Relaxed structures from a DFT study of interstitial O near the interface of amorphous Al2O3 on amorphous InGa3Zn2O8

They can include metastable forms and reference structures, such as a clean host or a free molecule. Learned potentials proposed many of the starting structures, and made any amorphous part.

A periodic cell (Al52Ga30In10O159Zn20, charge -1, net moment 1 μB), relaxed in r2SCAN:
271
Lattice="11 0 0 0 11 0 0 0 25.3497" pbc="T T T"
Ga 8.345 3.878 0.21
O 7.823 9.386 0.222
O 0.255 9.889 0.265
In 2.494 3.889 0.435
Zn 3.579 0.691 0.721
O 5.561 7.18 0.681
Zn 7.493 0.349 0.757
Ga 9.542 9.1 0.918
Ga 5.522 5.229 0.961
Ga 3.422 7.325 1.007
O 8.894 5.453 1.131
O 5.752 3.181 1.236
O 3.659 5.449 1.164
In 10.928 6.187 1.248
O 1.484 7.712 1.202
O 9.022 2.801 1.555
O 0.336 0.96 1.732
O 2.949 2.299 1.724
Zn 10.958 2.846 1.662
O 3.269 10.091 1.739
Zn 1.415 9.699 1.885
O 8.932 10.556 2.137
O 6.221 0.376 2.244
O 0.714 4.469 2.321
O 9.802 7.798 2.305
Ga 5.981 2.13 2.716
Zn 8.209 6.379 2.725
O 5.986 5.535 2.776
O 3.904 7.793 2.781
Ga 10.245 0.395 3.132
O 7.218 7.997 3.114
Zn 8.767 3.663 3.225
Ga 5.584 7.287 3.399
Ga 2.826 2.031 3.527
Ga 3.824 9.85 3.465
In 7.241 10.015 3.506
O 0.316 9.826 3.568
Zn 4.671 4.586 3.823
O 7.338 2.514 3.88
O 0.843 6.719 3.889
Ga 10.614 8.078 3.946
O 4.614 2.557 3.97
O 2.837 0.334 4.138
Ga 1.16 4.805 4.078
O 8.757 5.247 4.25
O 9.978 1.845 4.267
Zn 2.72 7.105 4.287
O 5.379 9.67 4.414
O 1.653 2.938 4.59
O 2.991 5.195 4.587
O 2.906 8.868 5.011
O 8.622 10.684 4.954
Zn 1.529 10.279 5.055
Ga 8.23 1.533 5.185
O 5.109 7.155 5.205
O 5.829 4.386 5.418
O 10.027 8.091 5.659
Ga 5.41 2.61 5.85
O 0.405 4.708 5.839
O 6.516 1.087 5.95
Zn 10.697 2.805 5.894
Ga 4.54 8.766 6.005
In 7.799 4.876 6.091
O 8.716 2.862 6.468
In 2.355 3.909 6.528
Zn 4.877 5.805 6.519
Zn 10.769 6.413 6.569
O 3.754 2.233 6.75
In 9.078 9.618 6.755
O 0.927 10.491 6.8
O 4.458 10.363 7.015
O 7.072 9.15 7.238
Zn 2.288 0.833 7.265
Ga 6.257 10.791 7.253
O 0.996 2.416 7.388
O 9.187 5.711 7.413
O 1.327 7.173 7.412
O 6.503 5.897 7.644
O 6.021 3.168 7.664
O 3.528 5.127 7.664
O 4.307 7.958 7.792
Ga 0.973 8.913 7.79
O 8.929 0.33 8.062
O 10.203 8.928 8.45
Ga 4.657 1.991 8.496
In 7.918 2.268 8.498
Zn 2.892 6.732 8.627
O 6.176 0.878 8.764
In 6.246 7.722 8.83
Ga 3.959 9.738 8.793
O 3.334 0.71 8.96
Ga 5.79 4.62 9.029
O 2.174 9.333 9.071
Ga 0.462 2.6 9.169
Zn 9.044 5.098 9.265
O 9.754 3.161 9.405
O 7.437 4.061 9.665
O 4.627 3.249 9.831
O 1.7 3.87 9.765
O 5.492 9.479 9.818
Ga 9.619 10.988 9.782
O 0.265 0.877 9.906
O 5.049 6.144 9.901
O 7.953 7.243 9.935
Ga 9.646 7.921 9.899
O 10.4 6.278 10.16
Zn 1.946 0.021 10.255
Zn 6.311 0.105 10.619
O 8.212 1.004 10.579
O 2.427 6.892 10.669
Ga 3.136 3.297 10.834
O 9.814 9.483 10.972
In 0.957 5.367 11.139
O 3.013 9.876 11.384
O 2.476 1.755 11.577
In 9.115 2.663 11.553
Ga 4.334 6.392 11.62
Zn 7.75 6.282 11.681
O 0.015 3.531 11.921
Ga 2.257 8.349 11.917
O 3.435 4.697 12.038
O 5.338 1.012 12.06
O 8.369 4.553 12.233
O 6.012 6.937 12.325
Zn 3.641 0.261 12.546
O 10.248 1.159 12.829
Ga 1.039 1.579 12.773
Ga 9.835 9.09 12.81
O 8.476 7.831 12.931
O 0.64 8.317 12.944
O 3.498 7.478 13.004
O 0.65 5.637 13.242
Ga 6.183 1.91 13.372
O 1.91 0.097 13.524
Ga 6.705 8.238 13.476
O 8.016 2.17 13.633
O 5.991 3.728 13.609
Al 0.034 4.058 13.629
Zn 4.117 4.2 13.739
Al 7.851 4.098 13.849
O 6.583 10.033 13.751
O 1.254 2.868 14.069
Al 0.73 7.05 14.227
O 9.726 10.033 14.388
Ga 9.444 0.975 14.558
O 9.579 4.058 14.623
O 7.509 5.607 14.805
Al 3.748 7.51 14.815
O 4.217 5.719 15.036
O 5.525 1.386 15.09
O 5.79 7.622 15.071
O 3.362 9.317 15.09
Al 2.001 10.495 15.142
O 2.093 6.793 15.265
O 10.354 7.288 15.273
Al 6.487 10.861 15.272
O 3.306 3.44 15.482
Al 5.891 5.804 15.623
Al 8.807 6.493 15.709
Al 1.465 2.519 15.832
O 8.084 0.377 15.887
O 10.559 1.905 15.908
Al 2.573 5.136 15.886
Al 9.973 9.003 15.873
O 2.32 0.97 16.046
Al 4.808 2.707 16.148
O 8.313 8.217 16.089
O 0.68 9.674 16.051
O 0.888 4.285 16.167
Al 9.892 3.585 16.4
O 5.856 4.128 16.464
O 5.767 9.827 16.486
Al 6.626 8.234 16.71
Al 4.097 9.389 16.716
O 8.162 2.88 16.941
O 9.046 5.2 16.937
O 4.113 7.678 17.007
O 6.725 6.39 17.175
Al 7.378 4.425 17.35
Al 8.056 1.216 17.457
O 2.723 5.328 17.63
O 4.39 1.956 17.651
O 2.947 10.209 17.654
O 1.625 2.532 17.82
Al 1.185 9.628 17.786
Al 2.759 1.037 17.921
O 10.378 3.468 18.23
Al 1.254 4.357 18.215
Al 2.963 7.001 18.154
O 1.491 7.963 18.237
O 10.283 9.116 18.159
O 6.624 0.629 18.32
O 6.928 8.565 18.442
O 9.438 0.817 18.493
O 0.969 0.207 18.614
Al 0.008 1.812 18.561
O 0.196 5.75 18.581
Al 7.325 6.857 18.916
Al 9.546 5.066 18.958
Al 10.831 7.45 18.957
O 7.583 4.784 19.076
O 9.068 6.874 19.102
Al 5.223 1.57 19.201
Al 6.465 10.082 19.368
Al 9.538 10.251 19.362
O 3.495 0.946 19.668
O 4.822 9.362 19.674
O 3.548 6.828 19.793
O 1.943 4.264 20.03
O 6.042 2.923 20.128
O 6.044 6.457 20.084
O 8.035 10.07 20.238
O 0.537 1.893 20.284
Al 1.057 0.151 20.5
Al 6.225 4.713 20.509
O 5.807 0.476 20.62
O 2.187 9.752 20.603
O 9.856 4.704 20.684
O 0.268 7.5 20.683
Al 4.986 7.836 20.658
Al 3.866 10.486 20.682
Al 3.009 5.491 20.788
O 10.508 10.33 20.802
Al 1.39 3.06 21.219
O 4.437 4.601 21.373
Al 6.635 1.834 21.483
Al 0.124 5.824 21.539
Al 1.813 8.154 21.539
O 6.332 8.563 21.65
O 1.887 6.254 21.918
O 3.668 8.218 21.903
Al 7.68 9.57 21.905
O 8.315 2.341 21.98
O 7.253 4.881 22.029
Al 8.935 4.208 22.142
O 2.754 2.453 22.245
O 1.089 0.385 22.304
O 0.51 4.004 22.392
O 3.999 10.95 22.489
Al 10.698 10.17 22.611
Al 4.194 3.402 22.661
O 9.167 9.054 22.736
O 9.855 6.036 22.773
O 7.173 0.093 22.871
O 5.683 2.461 22.852
O 0.886 8.813 23.045
Al 2.56 0.834 23.057
Al 6.629 5.761 23.446
O 5.052 6.376 23.407
Al 8.5 1.353 23.473
Al 4.268 7.901 23.499
Al 5.444 10.811 23.547
Al 9.3 7.466 23.555
O 10.008 0.478 23.884
O 9.315 3.759 23.928
Al 0.081 3.975 24.063
O 7.63 7.105 24.052
O 5.426 9.147 24.154
O 4.074 3.483 24.427
O 2.933 7.996 24.646
O 2.158 0.552 24.716
Al 5.732 2.607 24.791
O 6.661 4.56 24.822
Al 1.106 8.371 24.789
O 5.156 0.868 24.929
O 7.556 1.924 24.875
O 0.943 5.171 25.011
O 10.311 7.698 24.996
O 0.575 2.594 25.056
Al 6.625 8.2 25.068
Al 0.434 0.745 25.216

A periodic cell (Al52Ga30In10O159Zn20, charge -1, net moment 1 μB), relaxed in r2SCAN:
271
Lattice="11 0 0 0 11 0 0 0 25.3497" pbc="T T T"
Ga 8.359 3.894 0.216
O 7.84 9.384 0.219
O 0.266 9.891 0.26
In 2.498 3.889 0.447
Zn 7.515 0.343 0.747
Zn 3.591 0.689 0.709
O 5.573 7.183 0.681
Ga 9.559 9.094 0.92
Ga 5.529 5.225 0.955
Ga 3.439 7.332 0.989
O 8.925 5.46 1.143
O 5.772 3.178 1.233
O 3.67 5.456 1.155
O 1.503 7.718 1.188
In 10.965 6.186 1.268
O 9.019 2.816 1.57
O 0.351 0.963 1.729
O 2.988 2.294 1.718
Zn 10.952 2.846 1.674
O 3.288 10.085 1.717
Zn 1.433 9.702 1.876
O 8.953 10.557 2.135
O 6.235 0.368 2.225
O 0.773 4.447 2.313
O 9.828 7.801 2.316
Ga 6.007 2.118 2.705
Zn 8.249 6.396 2.74
O 6.006 5.526 2.768
O 3.925 7.8 2.764
Ga 10.273 0.386 3.132
O 7.232 8.007 3.086
Zn 8.743 3.691 3.234
Ga 5.606 7.283 3.361
Ga 3.847 9.847 3.443
Ga 2.866 2.023 3.519
In 7.259 10.02 3.497
O 0.347 9.823 3.565
Zn 4.725 4.575 3.842
O 0.885 6.701 3.827
O 7.363 2.483 3.879
O 4.656 2.55 3.976
Ga 10.666 8.067 3.953
O 2.866 0.326 4.122
Ga 1.221 4.788 4.075
O 10.021 1.832 4.274
O 8.752 5.259 4.271
Zn 2.747 7.105 4.266
O 5.396 9.707 4.412
O 1.722 2.93 4.596
O 3.051 5.203 4.613
O 2.92 8.866 4.992
O 8.635 10.675 4.955
Zn 1.557 10.291 5.055
Ga 8.281 1.532 5.185
O 5.149 7.183 5.172
O 5.885 4.373 5.447
O 10.105 8.09 5.673
Ga 5.458 2.608 5.843
O 0.485 4.711 5.823
Zn 10.728 2.848 5.878
O 6.57 1.115 5.997
Ga 4.551 8.783 5.98
In 7.837 4.93 6.165
O 8.757 2.854 6.472
In 2.397 3.923 6.543
Zn 4.886 5.837 6.463
Zn 10.797 6.382 6.634
In 9.1 9.591 6.742
O 3.829 2.261 6.781
O 0.945 10.481 6.799
O 4.468 10.383 7
O 7.089 9.148 7.229
Ga 6.266 10.78 7.246
Zn 2.276 0.843 7.294
O 1.011 2.432 7.406
O 9.222 5.712 7.45
O 1.381 7.147 7.451
O 3.638 5.078 7.719
O 6.434 5.909 7.693
O 6.12 3.203 7.756
O 4.3 7.983 7.761
Ga 0.995 8.885 7.779
O 8.945 0.302 8.052
Ga 4.679 1.982 8.521
In 7.946 2.208 8.461
O 10.222 8.937 8.465
Zn 2.939 6.728 8.661
O 6.185 0.869 8.764
In 6.234 7.734 8.807
Ga 3.953 9.741 8.769
Ga 5.543 4.704 8.947
O 3.342 0.717 8.963
O 2.17 9.362 9.063
Ga 0.392 2.632 9.158
Zn 8.976 5.163 9.25
O 9.656 3.174 9.417
O 7.295 4.207 9.718
O 4.567 3.265 9.828
O 1.633 3.889 9.78
O 5.478 9.481 9.807
Ga 9.629 10.956 9.77
O 0.237 0.909 9.914
O 4.91 6.225 9.906
O 7.92 7.294 9.95
Ga 9.629 7.931 9.898
Zn 1.931 0.034 10.238
O 10.316 6.278 10.235
Zn 6.31 0.081 10.617
O 8.207 0.984 10.56
O 2.349 6.911 10.701
Ga 3.074 3.304 10.837
O 9.81 9.481 10.989
In 0.908 5.387 11.159
O 2.981 9.879 11.384
O 2.454 1.748 11.576
In 9.135 2.584 11.59
Zn 7.732 6.317 11.677
Ga 4.287 6.414 11.653
O 10.965 3.55 11.942
Ga 2.217 8.364 11.932
O 5.33 1.002 12.044
O 3.405 4.698 12.042
O 8.243 4.499 12.128
O 5.985 6.929 12.336
Zn 3.64 0.245 12.535
O 10.254 1.118 12.841
Ga 1.044 1.54 12.79
Ga 9.818 9.083 12.829
O 8.455 7.823 12.945
O 3.471 7.499 13.021
O 0.614 8.318 12.971
O 0.65 5.633 13.27
Ga 6.165 1.888 13.369
O 1.921 0.076 13.535
Ga 6.679 8.233 13.483
O 8.004 2.153 13.602
O 5.963 3.705 13.614
Al 0.043 4.051 13.655
Zn 4.092 4.188 13.735
Al 7.81 4.09 13.808
O 6.564 10.03 13.752
O 1.258 2.847 14.059
Al 0.719 7.052 14.25
O 9.707 10.021 14.412
Ga 9.435 0.954 14.572
O 9.543 4.049 14.579
O 7.489 5.604 14.771
Al 3.737 7.513 14.832
O 4.2 5.714 15.028
O 5.51 1.375 15.089
O 5.773 7.618 15.076
O 3.367 9.316 15.109
Al 2.006 10.486 15.157
O 2.083 6.801 15.285
O 10.339 7.283 15.29
Al 6.473 10.852 15.278
O 3.292 3.436 15.484
Al 5.878 5.795 15.612
Al 8.782 6.492 15.696
Al 1.461 2.518 15.828
O 8.067 0.38 15.886
O 10.544 1.908 15.892
Al 2.556 5.134 15.88
Al 9.965 8.995 15.905
O 2.311 0.97 16.05
Al 4.797 2.703 16.146
O 0.864 4.283 16.123
O 8.294 8.214 16.086
O 0.678 9.668 16.052
Al 9.871 3.585 16.381
O 5.847 4.123 16.455
O 5.762 9.819 16.495
Al 6.614 8.224 16.716
Al 4.095 9.382 16.738
O 8.149 2.876 16.934
O 9.03 5.193 16.911
O 4.106 7.668 17.013
O 6.721 6.378 17.163
Al 7.367 4.421 17.345
Al 8.042 1.215 17.459
O 2.704 5.318 17.623
O 4.382 1.955 17.653
O 2.938 10.211 17.656
O 1.613 2.539 17.811
Al 1.182 9.627 17.787
Al 2.751 1.039 17.923
O 10.268 9.116 18.138
O 10.366 3.468 18.216
Al 1.245 4.354 18.228
Al 2.948 6.991 18.153
O 1.481 7.961 18.234
O 6.614 0.623 18.319
O 6.918 8.551 18.446
O 9.432 0.819 18.484
O 0.959 0.21 18.607
Al 10.997 1.815 18.559
O 0.186 5.746 18.566
Al 7.321 6.845 18.915
Al 9.54 5.062 18.955
Al 10.824 7.443 18.954
O 7.582 4.78 19.069
O 9.063 6.869 19.091
Al 5.218 1.565 19.203
Al 6.459 10.073 19.374
Al 9.537 10.254 19.354
O 3.485 0.945 19.669
O 4.808 9.36 19.654
O 3.541 6.819 19.787
O 1.938 4.264 20.032
O 6.044 2.916 20.127
O 6.037 6.446 20.079
O 8.037 10.074 20.227
O 0.535 1.898 20.278
Al 1.056 0.154 20.495
Al 6.22 4.706 20.514
O 5.801 0.469 20.618
Al 4.985 7.835 20.642
O 2.18 9.749 20.593
O 9.858 4.704 20.679
O 0.266 7.497 20.675
Al 3.86 10.478 20.678
Al 3.008 5.489 20.793
O 10.508 10.332 20.793
Al 1.387 3.059 21.223
O 4.436 4.595 21.372
Al 6.64 1.824 21.484
Al 0.125 5.828 21.536
Al 1.81 8.15 21.532
O 6.332 8.572 21.62
O 1.887 6.253 21.922
O 3.67 8.221 21.888
Al 7.683 9.569 21.894
O 8.32 2.344 21.977
O 7.257 4.881 22.026
Al 8.942 4.212 22.143
O 2.755 2.456 22.246
O 1.091 0.388 22.295
O 0.505 4.002 22.393
O 3.998 10.946 22.484
Al 10.7 10.171 22.605
Al 4.198 3.401 22.666
O 9.168 9.054 22.729
O 5.689 2.462 22.849
O 9.855 6.037 22.768
O 7.177 0.099 22.856
O 0.887 8.814 23.037
Al 2.563 0.835 23.052
Al 6.636 5.764 23.444
O 5.059 6.377 23.399
Al 8.509 1.356 23.469
Al 4.278 7.903 23.483
Al 5.449 10.81 23.536
Al 9.308 7.469 23.556
O 10.015 0.479 23.878
O 9.319 3.764 23.932
O 7.636 7.108 24.048
Al 0.086 3.978 24.068
O 5.44 9.145 24.142
O 4.084 3.483 24.432
O 2.944 8.003 24.63
O 2.162 0.557 24.71
Al 5.743 2.602 24.79
O 6.675 4.567 24.823
Al 1.114 8.372 24.781
O 5.165 0.865 24.918
O 7.568 1.921 24.873
O 0.953 5.174 25.012
O 10.321 7.698 24.996
O 0.575 2.597 25.061
Al 6.635 8.203 25.066
Al 0.442 0.748 25.216

A periodic cell (Al52Ga30In10O159Zn20), relaxed in r2SCAN:
271
Lattice="11 0 0 0 11 0 0 0 25.3497" pbc="T T T"
Ga 8.36 3.872 0.209
O 7.851 9.365 0.236
O 0.279 9.892 0.278
In 2.516 3.888 0.416
Zn 7.541 0.323 0.702
Zn 3.603 0.666 0.674
O 5.619 7.181 0.763
Ga 9.577 9.085 0.922
Ga 5.542 5.223 0.959
Ga 3.421 7.32 1.011
O 5.771 3.185 1.195
O 8.939 5.429 1.161
O 3.68 5.45 1.165
In 10.969 6.174 1.245
O 1.501 7.712 1.21
O 8.99 2.788 1.587
O 2.974 2.279 1.67
Zn 10.937 2.852 1.675
O 3.286 10.087 1.72
O 0.357 0.969 1.768
Zn 1.43 9.709 1.897
O 8.977 10.55 2.129
O 6.267 0.357 2.191
O 0.758 4.453 2.334
O 9.855 7.79 2.325
Ga 6.036 2.106 2.615
Zn 8.291 6.404 2.737
O 6 5.488 2.807
O 3.916 7.793 2.787
O 7.257 7.981 3.125
Ga 10.272 0.371 3.167
Zn 8.714 3.685 3.223
Ga 5.615 7.271 3.325
Ga 3.843 9.843 3.439
Ga 2.808 2.002 3.451
In 7.279 10.001 3.457
O 0.372 9.826 3.604
O 4.633 2.549 3.852
O 7.288 2.497 3.917
Zn 4.737 4.584 3.898
O 0.921 6.698 3.893
Ga 10.7 8.068 3.955
O 2.876 0.334 4.128
Ga 1.234 4.79 4.086
O 10.001 1.863 4.3
O 8.753 5.238 4.27
Zn 2.769 7.114 4.311
O 5.411 9.716 4.379
O 1.742 2.934 4.582
O 3.079 5.198 4.693
O 8.669 10.683 4.894
O 2.937 8.888 5.026
Zn 1.61 10.341 5.124
Ga 8.286 1.527 5.181
O 5.175 7.18 5.17
Ga 5.463 2.45 5.546
O 5.89 4.26 5.619
O 10.041 8.005 5.644
O 0.493 4.68 5.839
Zn 10.708 2.868 5.881
O 6.603 1.086 5.986
Ga 4.599 8.813 5.957
In 7.816 4.96 6.131
Zn 4.823 5.844 6.446
O 8.68 2.858 6.526
In 2.434 3.875 6.54
Zn 10.742 6.327 6.582
O 4.045 2.452 6.74
In 9.141 9.584 6.67
O 0.583 10.294 6.695
O 4.498 10.43 6.955
O 7.107 9.167 7.192
Ga 6.276 10.795 7.294
O 0.981 2.45 7.431
O 9.134 5.765 7.434
O 1.31 7.058 7.495
O 6.316 5.891 7.749
Zn 1.534 0.584 7.774
O 3.607 5.128 7.767
O 4.258 8.029 7.761
Ga 0.861 8.759 7.784
O 8.988 0.258 7.998
Ga 4.469 1.915 8.441
In 8.129 2.098 8.51
O 10.127 8.933 8.531
O 6.159 1.157 8.596
Zn 2.864 6.762 8.738
Ga 3.885 9.78 8.661
In 6.22 7.829 8.774
O 3.182 0.736 8.905
O 2.064 9.518 8.903
Ga 5.302 4.92 9.04
Ga 0.413 2.739 9.216
Zn 8.902 5.171 9.218
O 9.693 3.267 9.398
O 4.505 3.309 9.637
O 5.508 9.714 9.6
O 0.314 0.868 9.677
O 7.081 4.448 9.745
Ga 9.71 10.817 9.716
O 1.664 3.961 9.802
O 4.748 6.429 9.974
O 7.82 7.391 10.002
Ga 9.559 7.926 9.984
O 7.213 3.06 10.212
O 10.165 6.246 10.274
Zn 1.955 0.054 10.389
Zn 6.364 0.225 10.549
O 8.311 0.794 10.531
O 2.088 6.973 10.65
Ga 3.104 3.343 10.837
O 9.974 9.446 11.033
In 0.789 5.402 11.167
O 3.015 9.81 11.347
O 2.46 1.772 11.542
In 9.019 2.612 11.575
Zn 7.812 6.3 11.717
Ga 4.416 6.421 11.793
O 10.968 3.485 11.908
Ga 2.183 8.322 11.939
O 5.327 1.03 12.011
O 3.537 4.699 12.028
O 8.423 4.588 12.265
O 6.078 6.921 12.402
Zn 3.696 0.179 12.543
O 10.268 1.11 12.829
Ga 1.049 1.579 12.799
O 8.511 7.87 12.947
Ga 9.88 9.118 12.884
O 3.484 7.489 13.01
O 0.652 8.331 13.059
Ga 6.175 1.919 13.344
O 0.582 5.627 13.274
O 1.961 0.094 13.494
Ga 6.759 8.257 13.533
O 8.016 2.15 13.575
O 6.01 3.736 13.604
Al 10.985 4.03 13.625
O 6.564 10.052 13.747
Zn 4.131 4.177 13.765
Al 7.855 4.119 13.852
O 1.25 2.88 14.067
Al 0.701 7.026 14.293
O 9.736 10.039 14.466
Ga 9.455 0.961 14.578
O 9.556 4.003 14.644
O 7.523 5.623 14.818
Al 3.75 7.513 14.85
O 4.232 5.723 15.027
O 5.515 1.398 15.061
O 5.797 7.635 15.088
O 3.384 9.325 15.079
Al 2.017 10.493 15.128
O 2.102 6.774 15.27
Al 6.482 10.879 15.272
O 10.354 7.281 15.362
O 3.316 3.44 15.475
Al 5.904 5.812 15.63
Al 1.458 2.517 15.839
Al 8.79 6.509 15.767
O 8.068 0.411 15.882
O 10.569 1.895 15.917
Al 2.578 5.125 15.892
O 2.327 0.972 16.028
Al 9.992 9.005 15.973
O 0.722 9.665 16.047
Al 4.818 2.71 16.147
O 8.3 8.239 16.096
O 0.896 4.281 16.171
Al 9.884 3.572 16.419
O 5.863 4.133 16.463
O 5.775 9.842 16.49
Al 6.627 8.248 16.726
Al 4.109 9.401 16.713
O 8.16 2.878 16.964
O 9.046 5.189 16.955
O 4.1 7.683 16.986
O 6.739 6.397 17.18
Al 7.376 4.421 17.369
Al 8.053 1.215 17.469
O 4.401 1.955 17.645
O 2.736 5.324 17.632
O 2.968 10.221 17.653
O 1.633 2.526 17.816
Al 1.22 9.634 17.776
Al 2.772 1.043 17.917
O 10.269 9.118 18.095
O 10.387 3.461 18.235
Al 1.263 4.353 18.219
Al 2.965 7 18.153
O 1.495 7.97 18.236
O 6.625 0.627 18.327
O 9.444 0.809 18.487
O 6.927 8.567 18.454
O 0.974 0.199 18.608
Al 0.014 1.804 18.561
O 0.207 5.747 18.573
Al 7.335 6.861 18.928
Al 9.556 5.069 18.956
Al 10.845 7.444 18.951
O 7.588 4.795 19.088
O 9.08 6.883 19.09
Al 5.229 1.574 19.203
Al 9.544 10.242 19.348
Al 6.471 10.087 19.382
O 3.504 0.952 19.666
O 4.827 9.367 19.675
O 3.554 6.832 19.788
O 1.955 4.259 20.028
O 6.047 2.931 20.123
O 6.053 6.467 20.095
O 8.048 10.066 20.236
O 0.548 1.886 20.279
Al 1.066 0.143 20.492
Al 6.234 4.721 20.515
O 5.818 0.482 20.626
O 2.202 9.748 20.601
O 9.868 4.714 20.681
O 0.278 7.505 20.674
Al 4.994 7.844 20.659
Al 3.873 10.492 20.678
Al 3.016 5.494 20.785
O 10.522 10.31 20.784
Al 1.396 3.055 21.215
O 4.45 4.617 21.379
Al 6.653 1.845 21.473
Al 0.134 5.832 21.531
Al 1.824 8.147 21.535
O 6.331 8.575 21.664
O 1.893 6.247 21.918
O 3.677 8.2 21.908
Al 7.696 9.563 21.904
O 8.333 2.344 21.973
O 7.268 4.886 22.032
Al 8.954 4.216 22.142
O 2.766 2.449 22.238
O 1.094 0.381 22.294
O 0.511 3.987 22.391
O 4.008 10.939 22.488
Al 4.204 3.403 22.649
Al 10.713 10.162 22.601
O 9.184 9.049 22.735
O 5.702 2.473 22.839
O 9.874 6.034 22.777
O 7.195 0.085 22.873
Al 2.567 0.828 23.044
O 0.901 8.81 23.046
Al 6.651 5.765 23.449
Al 8.521 1.348 23.458
O 5.075 6.382 23.478
Al 4.284 7.903 23.502
Al 5.464 10.792 23.532
Al 9.322 7.466 23.558
O 10.023 0.471 23.887
O 9.326 3.766 23.934
Al 0.091 3.97 24.063
O 7.654 7.103 24.061
O 5.439 9.14 24.18
O 4.093 3.486 24.415
O 2.158 0.558 24.704
O 2.951 8.001 24.655
Al 5.752 2.603 24.756
O 6.692 4.57 24.826
Al 1.126 8.378 24.789
O 5.18 0.866 24.905
O 7.581 1.924 24.862
O 0.968 5.164 25.006
O 10.334 7.696 25.004
O 0.559 2.595 25.081
Al 6.643 8.186 25.08
Al 0.443 0.748 25.227
